Computed values

Mg5MnAu6 (space group Immm)
functional: DFT (r2SCAN)
stiffness coefficient c11: 159 GPa
stiffness coefficient c12: 82.9 GPa
stiffness coefficient c13: 42.3 GPa
stiffness coefficient c22: 122 GPa
stiffness coefficient c23: 85.0 GPa
stiffness coefficient c33: 160 GPa

Pd8Sb2As (space group C2/m)
functional: DFT (r2SCAN)
stiffness coefficient c44: 33.7 GPa
stiffness coefficient c55: 21.8 GPa
stiffness coefficient c66: 29.3 GPa
stiffness coefficient c15: -14.6 GPa
stiffness coefficient c25: 6.3 GPa
stiffness coefficient c35: 19.6 GPa

BiAlSe3 (space group Ama2)
functional: r2SCAN+rVV10
remark: elastically unstable
stiffness coefficient c44: -7.9 GPa
stiffness coefficient c55: 24.1 GPa
stiffness coefficient c66: -3.2 GPa

orthorhombic perovskite strontium plumbate
functional: DFT (r2SCAN)
stiffness coefficient c44: 50.9 GPa
stiffness coefficient c55: 60.5 GPa
stiffness coefficient c66: 66.4 GPa

Y4GeSiTe2 (space group P2/m)
functional: r2SCAN+rVV10
stiffness coefficient c11: 121 GPa
stiffness coefficient c12: 34.1 GPa
stiffness coefficient c13: 43.1 GPa
stiffness coefficient c22: 120 GPa
stiffness coefficient c23: 43.0 GPa
stiffness coefficient c33: 111 GPa

SrLaTe2 (space group P-3m1)
functional: r2SCAN+rVV10
stiffness coefficient c11: 77.1 GPa
stiffness coefficient c12: 25.7 GPa
stiffness coefficient c13: 37.3 GPa
stiffness coefficient c33: 67.5 GPa
stiffness coefficient c44: 40.0 GPa
stiffness coefficient c14: 18.9 GPa

Y8C5 (space group C2/m)
functional: DFT (r2SCAN)
stiffness coefficient c44: 44.9 GPa
stiffness coefficient c55: 20.7 GPa
stiffness coefficient c66: 18.7 GPa
stiffness coefficient c15: 0.1 GPa
stiffness coefficient c25: -1.7 GPa
stiffness coefficient c35: 5.7 GPa

La12GaSi5 (space group Immm)
functional: DFT (r2SCAN)
stiffness coefficient c44: 26.1 GPa
stiffness coefficient c55: 19.7 GPa
stiffness coefficient c66: 19.5 GPa

CoAl3O6 (space group R3)
functional: r2SCAN+U
stiffness coefficient c15: -18.0 GPa

Mg2AuGe (space group P4/mmm)
functional: DFT (r2SCAN)
stiffness coefficient c11: 83.1 GPa
stiffness coefficient c12: 70.8 GPa
stiffness coefficient c13: 67.4 GPa
stiffness coefficient c33: 74.4 GPa
stiffness coefficient c44: 25.9 GPa
stiffness coefficient c66: 27.4 GPa

ScNbRh2Bi2 (space group Pmn2_1)
functional: DFT (r2SCAN)
stiffness coefficient c11: 200 GPa
stiffness coefficient c12: 93.1 GPa
stiffness coefficient c13: 93.5 GPa
stiffness coefficient c22: 197 GPa
stiffness coefficient c23: 93.6 GPa
stiffness coefficient c33: 201 GPa

KY2CuS4 (space group Cmcm)
functional: DFT (r2SCAN)
stiffness coefficient c44: 27.1 GPa
stiffness coefficient c55: 33.0 GPa
stiffness coefficient c66: 44.5 GPa

MgAg4Al3 (space group C2/m)
functional: DFT (r2SCAN)
stiffness coefficient c46: 10.1 GPa

Ag2BiO3 (space group Pnn2)
functional: DFT (r2SCAN)
stiffness coefficient c11: 138 GPa
stiffness coefficient c12: 106 GPa
stiffness coefficient c13: 86.1 GPa
stiffness coefficient c22: 179 GPa
stiffness coefficient c23: 98.5 GPa
stiffness coefficient c33: 116 GPa

Ca3MnFe2O8 (space group P2_1)
functional: r2SCAN+U
stiffness coefficient c11: 265 GPa
stiffness coefficient c12: 99.7 GPa
stiffness coefficient c13: 128 GPa
stiffness coefficient c22: 238 GPa
stiffness coefficient c23: 96.7 GPa
stiffness coefficient c33: 244 GPa

Bi2Cu3O8 (space group P21/c)
functional: DFT (r2SCAN)
stiffness coefficient c11: 169 GPa
stiffness coefficient c12: 56.1 GPa
stiffness coefficient c13: 92.0 GPa
stiffness coefficient c22: 72.6 GPa
stiffness coefficient c23: 62.9 GPa
stiffness coefficient c33: 219 GPa

Cs2MnFe(CN)6 (space group Fm-3m)
functional: DFT (r2SCAN)
stiffness coefficient c11: 108 GPa
stiffness coefficient c12: 28.1 GPa
stiffness coefficient c44: 5.7 GPa

NdSbO4 (space group P21/c)
functional: DFT (r2SCAN)
stiffness coefficient c46: -1.5 GPa

Sr2CuSi3 (space group Fmmm)
functional: DFT (r2SCAN)
stiffness coefficient c11: 173 GPa
stiffness coefficient c12: 23.8 GPa
stiffness coefficient c13: 32.4 GPa
stiffness coefficient c22: 111 GPa
stiffness coefficient c23: 22.2 GPa
stiffness coefficient c33: 175 GPa

MnRhIrPt (space group Pmmm)
functional: DFT (r2SCAN)
stiffness coefficient c11: 355 GPa
stiffness coefficient c12: 194 GPa
stiffness coefficient c13: 186 GPa
stiffness coefficient c22: 367 GPa
stiffness coefficient c23: 168 GPa
stiffness coefficient c33: 390 GPa

Zr5Au3 (space group P4/mmm)
functional: DFT (r2SCAN)
stiffness coefficient c11: 180 GPa
stiffness coefficient c12: 85.8 GPa
stiffness coefficient c13: 119 GPa
stiffness coefficient c33: 151 GPa
stiffness coefficient c44: 59.9 GPa
stiffness coefficient c66: 37.9 GPa

NiCo3O8 (space group R-3m)
functional: r2SCAN+U+rVV10
stiffness coefficient c11: 356 GPa
stiffness coefficient c12: 97.8 GPa
stiffness coefficient c13: 22.4 GPa
stiffness coefficient c33: 51.5 GPa
stiffness coefficient c44: 11.3 GPa
stiffness coefficient c14: 4.1 GPa

Ca2Ir2InSn3 (space group Cm)
functional: DFT (r2SCAN)
stiffness coefficient c11: 121 GPa
stiffness coefficient c12: 49.4 GPa
stiffness coefficient c13: 50.3 GPa
stiffness coefficient c22: 153 GPa
stiffness coefficient c23: 85.9 GPa
stiffness coefficient c33: 121 GPa

Ca2Rh3PtSn4 (space group P-4m2)
functional: DFT (r2SCAN)
stiffness coefficient c11: 118 GPa
stiffness coefficient c12: 85.8 GPa
stiffness coefficient c13: 102 GPa
stiffness coefficient c33: 149 GPa
stiffness coefficient c44: 26.5 GPa
stiffness coefficient c66: 30.3 GPa